Simulation summary

HSE06 predicts that SnSTe [Imma, #74] has a density of states N(E) averaged over approximately EF ± 0.4 eV of 0.148 states/eV per atom. r2SCAN+SOC predicts that the neutral Va_{B} defect in V5GaB2 [I4/mcm, #140] (periodic cell with 32 atoms) has a density of states N(E) averaged over approximately EF ± 0.4 eV of 0.668 states/eV per atom. r2SCAN+SOC gives Tl substituting for In (site 1 of 5) in Ca3In12Sn [P4/mmm] (1 in 24) a density of states N(E) averaged over approximately EF ± 0.4 eV of 0.454 states/eV per atom. r2SCAN gives a neutral Ba vacancy in BaCuAs [P63/mmc] (24-atom cell) (remark: doubtful) a density of states N(E) averaged over approximately EF ± 0.4 eV of 0.333 states/eV per atom.